First-principles data

Q: What does HSE06 ΔSCF on r²SCAN geometries give for a Ga atom (neighbours O at 1.79, 1.83 and 1.90 Å; H at 1.68 Å; nearest metal Ga at 2.89 Å; 1.68 Å from the defect) at an O vacancy holding one H (charge +1; as H on metal; the missing O was bonded to 2 In and 2 Ga; nearest metals Ga at 1.8 Å, Ga at 2.1 Å, In at 2.5 Å, In at 2.6 Å and In at 3.6 Å) in amorphous In-Ga-Zn-O (In:Ga:Zn = 3:2:1) (remark: not checked against measurements; a learned potential made the glass; without the cell's charged background, about 0.2 eV higher per unit of positive charge)?
A: The Ga 2p core-level binding energy shift relative to the Ga average in the defect-free film is 0.42 eV.